Computed values

Crystal; System; Functional; Remark; Result
the reaction CCHCHCHCCHO* + O* → CCCHCHCCHO* + OH* on Mo(111); -; r²SCAN+rVV10//rev-vdW-DF2; not checked against measurements; reaction energy (each species adsorbed separately) -0.10 eV
the reaction RuF* → Ru* + F* on Ru(0001) precovered with 15.7 Si per nm²; 1.02 nm² cell; RPBE//rev-vdW-DF2; "this method puts whole depositions too far uphill; the layer is metastable"; reaction energy (each species adsorbed separately) 0.09 eV
amorphous SiO2; reaction Si-O + H2 → Si-H + H-O of one molecule with one Si-O bond, at one 1.64 Å bond picked for a low product, with the attacked Si bonded to 4 O, and the leaving O to 2 Si at an angle of 157° to the bond; PBE0-D3(BJ) on r²SCAN+rVV10 geometries; "the same calculation in r2SCAN+rVV10 missed its lab check on reaction energies; a learned potential made the glass"; reaction energy (from the free gas and the empty glass, negative if favourable) 0.16 eV
cyclo[CCH₂CH₂CHCHCH₂CH₂CH]* + O* → cyclo[CCH₂CH₂CHCHCHCH₂CH]* + OH* on Rh(211); -; r²SCAN+rVV10//rev-vdW-DF2; "not checked against measurements; the slab's lower magnetic state isn't used"; reaction energy (each species adsorbed separately) -0.46 eV
Ir(111) with a terrace O coverage of 1.0 nm⁻²; etch step *IrO + *O → IrO2(g) (the Ir is an adatom, and takes O from the terrace), 1.02 nm² cell; r²SCAN+rVV10; "not checked against measurements; a structure isn't fully relaxed"; reaction energy (to the adsorbed product in its lowest form found) 0.25 eV